Calculated properties

H4CuO2Cl2 [Pmna], at 7.5 GPa by r2SCAN+SOC → magnetic moment 0.11 μB per atom